Calculated properties

We ran r2SCAN on (111) cleavage of ceria in Fm-3m (cubic fluorite phase, cleavage between two adjacent O planes spaced 1.57 Å apart) (remark: not checked against measurements) and found that its ideal work of separation to form two surfaces relaxed with (1×1) periodicity is 1.716 J m⁻², its ideal work of separation W_sep to create two unrelaxed surfaces is 1.734 J m⁻², its theoretical cohesive strength for rigid-block separation is 14.7 GPa, its displacement jump at peak traction is 0.41 angstrom and its rigid separation energy per cut bond is 0.28 eV. When an O atom (neighbours Zn at 1.92 Å (which has 5 O), In at 2.02 Å (5 O), In at 2.06 Å (4 O); 2.77 Å from the defect) at an O vacancy holding two H (charge 0; as two H on metals; the missing O was bonded to 1 In, 1 Ga and 1 Zn; nearest metals Zn at 2.6 Å, In at 2.6 Å, Ga at 2.7 Å, Zn at 2.9 Å and Zn at 3.2 Å) in InGaZnO4 (amorphous, low density, 5.53 g/cm³) is calculated with HSE06 on r2SCAN geometries (remark: such values missed their lab check; a learned potential made the glass), the C_Q(¹⁷O) is 5.55 MHz and the asymmetry η_Q of the quadrupole coupling tensor is 0.13. We ran r2SCAN + SOC + Boltzmann transport with a constant mean free path on Hf2Be17 in R-3m (crystal structure from r2SCAN) (remark: not checked against measurements) and found that its transverse Lorentz-force magnetoresistance Δρ/ρ (mean over three axes, B × MFP = 100 T nm) is 3.0 %, its transverse Lorentz-force magnetoresistance Δρ/ρ (mean over three axes, B × MFP = 1000 T nm) is 63 %, its longitudinal orbital MR ratio [ρ(B) − ρ(0)]/ρ(0) at Bℓ = 100 T nm, three-axis mean is 1.6 % and its longitudinal orbital MR ratio [ρ(B) − ρ(0)]/ρ(0) at Bℓ = 1000 T nm, three-axis mean is 28 %. When the Ru(CH2CHCHCH2)(CO)3 adsorbate on Ru(0001) is calculated with r2SCAN+rVV10//rev-vdW-DF2 (remark: the same calculation in rev-vdW-DF2 missed its lab check), the energy of adsorption (negative = exothermic) is -4.88 eV and the formation energy ΔE_f with respect to solid ruthenium and gaseous CH4, H2O and H2 is 6.65 eV. We ran PBEsol on a 3-atom Co cluster on monolayer MoSe2 (lowest form found, unreacted with the surface) (remark: the same calculation in r2SCAN+rVV10 missed its lab check; an atom lies within the surface; rests on an intact structure that is metastable against reacting with the surface; the flat form isn't level) and found that its energy to remove one atom from the cluster as an isolated adatom is 0.55 eV. We ran scalar-relativistic Hartree-Fock on an isolated pair of neutral Fe and Bi atoms (lowest electronic state found, spin-unrestricted) (remark: unlike r2SCAN's) and found that its number of spin-up minus spin-down electrons with the atoms 2 Å apart is 3, its number of spin-up minus spin-down electrons with the atoms 2.2 Å apart is 3 and its number of spin-up minus spin-down electrons with the atoms 2.4 Å apart is 3. We ran r2SCAN+rVV10 on one HF molecule on free-standing monolayer 1H-WS2 with two S vacancies, one in each face and as close as they can be (remark: r2SCAN+rVV10 missed its lab check on the few such cases measured; the molecule can also react with the sheet) and found that its energy of physisorption (negative if energetically favourable) is -0.262 eV. When the gas-phase oxidative addition Ru(cymene) + NH3 → RuH(cymene)(NH2) (cymene: p-cymene) is calculated with ωB97X-D3(BJ) (ωB97X-V for some structures), the molar activation entropy from infinitely separated reactants along the singlet reaction path at 1 bar and 298 K is -170.2 J/(mol K) and the zero-point energy correction to the activation enthalpy from separated reactants (singlet pathway) is -0.3 kJ/mol. We ran PBE0-D3(BJ)//ωB97X-D3(BJ) on the polar dissociation of an isolated Si(GeH3)Cl3 molecule to Si(GeH3)Cl2⁺ and Cl⁻ by electron impact (remark: not checked against measurements) and found that its minimum energy thermochemically required for the reaction at 0 K is 8.27 eV. When nickel monoaluminide in Pm-3m (under uniaxial tension along [111], all other stress components relaxed) is calculated with RPBE (remark: past the first instability in r2SCAN), the tensile Cauchy stress σ at a strain of 30% is 19.6 GPa. When a substitutional technetium impurity at the gallium site in monoclinic gallium oxide (most stable configuration of each charge state) is calculated with HSE06 (remark: the supercell may bias an open shell's anisotropy; not checked against measurements), the algebraically smallest eigenvalue of P_ij, the elastic dipole tensor, in the 0 charge state (positive if the crystal expands) is 3.6 eV, the second-largest principal component of the elastic dipole tensor for charge state 0 (positive if the defect expands the lattice) is 4.9 eV and the largest principal value of the elastic dipole tensor in charge state 0 (positive for lattice expansion) is 7.5 eV. When the reaction [C2H3O2]* + Hf(OiPr)4 → OiPr* + [C2H3O2]Hf(OiPr)3 (Hf(OiPr)4 = tetraisopropoxohafnium) at a full inhibitor layer of acetic acid (bound by AcOH + OH* → C2H3O2* + H2O; 3.4 per nm²) on amorphous SiO2 with 4.1 OH per nm² (1.45 nm² cell) is calculated with optB88-vdW//r2SCAN+rVV10 (remark: not checked against measurements; an unconfirmed saddle; one patch of a glass that a learned potential made; the slab has a lower form), the transition-state energy relative to the separated reactants is -1.17 eV and the reaction barrier from the adsorbed state is 0.77 eV. When gaseous NbF5(PH3)⁻ (doublet, anion of: pentafluoro(phosphine)niobium) is calculated with ωB97X-D3(BJ), the length of the shortest bond between central Nb and ligand F is 1.917 angstrom, the longest Nb–F distance from the central atom to a ligand is 1.992 angstrom, the Nb–P separation is 2.685 angstrom, the smallest F–Nb–F valence angle is 90 degrees, the maximum F-Nb-F angle is 179 degrees and the narrowest F–Nb–P angle is 75 degrees. When the etch step (*Ge)2(*SiCl)GeCl + Cl2(g) → (*Ge)2GeCl2 + *SiCl2 (Cl2 breaking the Ge-Si dimer bond) on (100)-oriented Si0.5Ge0.5 with a 2×1 surface whose dimer atoms each carry one Cl (reactant geometry at Ge: r(Ge–Cl) = 2.16, r(Ge–Ge) = 2.44 and 2.45, r(Ge–Si) = 2.47 Å, scissile bond 2.47 Å, A_cell = 1.22 nm²) is calculated with r2SCAN+rVV10 (remark: one random arrangement of the alloy), the length of the newly formed Ge–Cl bond in the product is 2.25 angstrom and the length of the newly formed Si–Cl bond in the product is 2.09 angstrom. When an O atom (neighbours Ga at 1.89 Å (which has 5 O), Ga at 1.89 Å (5 O), In at 2.21 Å (6 O); 2.42 Å from the defect) at interstitial H (charge -1; as H on metal; nearest metals Zn at 1.6 Å, Ga at 1.9 Å, Zn at 2.3 Å, Ga at 2.8 Å and Ga at 3.0 Å) in amorphous phase of In-Ga-Zn-O with 2:3:1 cation stoichiometry is calculated with LAK on r2SCAN geometries (remark: such values missed their lab check; a learned potential made the glass; usually not the lowest form at this charge), the C_Q(¹⁷O) is -3.75 MHz and the asymmetry η_Q of the quadrupole coupling tensor is 0.51. When gaseous NC4H8 (name: the neutral radical of the pyrrolidino ligand) is calculated with ωB97M-V//ωB97X-D3(BJ), the N 2p contribution to the orbital from which the electron is removed in vertical ionisation is 72 %, the H 1s contribution to the orbital from which the electron is removed in vertical ionisation is 20 %, the C 2p contribution to the orbital from which the electron is removed in vertical ionisation is 7 % and the root-mean-square orbital radius r_rms of the electron removed by vertical ionization is 1.4 angstrom. When the RuOCl2 + Cl⁻ channel of DEA to gaseous RuOCl3 is calculated with r2SCAN-D4//ωB97X-D3(BJ) (remark: not checked against measurements; a ground state's spin is unsure), the minimum energy thermochemically required for the reaction at 0 K is -0.88 eV. We ran optB88-vdW//rev-vdW-DF2 on H2 on the Al/Rh-terminated (110) surface of RhAl (remark: the same calculation in rev-vdW-DF2 missed its lab check on binding energies) and found that its harmonic Gibbs free energy of adsorption at 10 Pa and 200 °C is 0.54 eV, its harmonic Gibbs free energy of adsorption at 10 Pa and 300 °C is 0.74 eV and its harmonic Gibbs free energy of adsorption at 10 Pa and 400 °C is 0.93 eV. When a substitutional tantalum impurity at the carbon site in 3C-silicon carbide in F-43m (defect charge +3, off-center Ta resembling an interstitial next to a vacancy, scattering by free carriers excluded, 1e20 defects per cm³) is calculated with r2SCAN + T-matrix and Boltzmann transport (remark: this method missed its lab check on dopants that give free carriers; the defect's scattering is probably a little low; may not be converged in the phonon mesh), the lattice thermal conductivity κ_L at 300 K including only the force-constant perturbation of the defect is 193 W/(m K). When Y-for-Zr substitution at the (010)-plane 180° ferroelectric domain wall in o-phase (Pca2_1) ZrO2 (defect of charge -1 at (0, 0, 0) in paraelectric parent coordinates, one per 54 Å² of Pbca-like wall, tetragonal pattern inverted, polar layers unshifted) is calculated with r2SCAN+rVV10, the shortest bond length of Y at its most favourable position at the domain wall is 2.17 angstrom, the net Bader charge of Y at its preferred position at the wall is 2.25 e, the shortest Y bond length in the preferred domain is 2.16 angstrom and the net atomic charge of Y from Bader analysis, preferred domain is 2.25 e. When a Si dangling bond (backed by two Si and one O) near the interface of Al2O3 on Si(001) (0.6 Å into the Si from interface 1, the upper (001) face of Si against Al2O3, total charge 0, reaction: Si-H + H′2 → Si-H′ + HH′) is calculated with HSE06 (remark: one path at one site in one model; this method missed its lab check), the barrier for the forward reaction is 2.10 eV, the reverse activation energy is 2.10 eV and the energy change of the reaction (products minus reactants) is 0.00 eV. We ran HSE06-D3//r2SCAN+rVV10 on SiH4 adsorbed on β-Si3N4(10-10) with 4.5 NH2 and 4.5 NH per nm² (coverage 0.76 per nm², intact) (remark: not checked against measurements) and found that its adsorption energy, defined as E(adsorbate/surface) − E(surface) − E(free adsorbate) is -0.39 eV. When hydrogen interstitial close to the amorphous ZrO2/amorphous Al2O3 interface (0.6 Å inside a-Al2O3 from interface 1, coordinated by 1 O (q = +1) or 2 Zr (q = -1)) is calculated with HSE06 (remark: one site in one model; this method missed its lab check), the a_iso (1H, atom with the most spin, q = 0) is 974.0 MHz. When the removal of one surface atom as Cu(g) on F-covered Cu(110) at a coverage of 16.7 F atoms/nm², starting from the clean surface (0.72 nm^2 surface supercell) is calculated with r2SCAN+rVV10 (remark: not checked against measurements; a rebuilt layer, which a real surface needn't reach; an upper bound), the E_removal (easiest site found, any ligands from the surface) is 4.42 eV.